{"compound": "clean Ru(0001)", "system": "surface Ru atom (bonded to 9 Ru, and to Cl of the adsorbate; level with the adsorbate-free surface's top heavy atom; one of 4 alike) beside the adsorbed product of the step WCl5 → WCl4* + Cl*, coverage 0.99 × 10¹⁴ cm⁻²", "method": "PBEsol ΔSCF on r2SCAN+rVV10 geometries", "remark": "its lab check passed, but had no case like this; the product may have lower forms", "Ru 3d5/2 core-level binding energy (CLBE, Fermi-level reference, aligned to one measured peak) [eV]": 279.76, "Ru 3d5/2 chemical shift referenced to the substrate's own Ru 3d5/2 line [eV]": -0.23}
{"compound": "clean RuAl(110) surface", "system": "Ru atom (in C10H9Ru; bonded to 8 C, and to 2 Al and 2 Ru of the surface) of reacted RuCp2 (split into C10H9Ru (on Al and Ru) and H (on Ru)), coverage 1.00 × 10¹⁴ cm⁻²", "method": "RPBE ΔSCF on r2SCAN+rVV10 geometries", "remark": "its lab check passed, but had no case like this; its calibration, in a metal, may not carry over; other products may be lower; less sure for a transition metal in a compound", "Ru 3d5/2 core-level binding energy (CLBE, Fermi-level reference, aligned to one measured peak) [eV]": 280.04}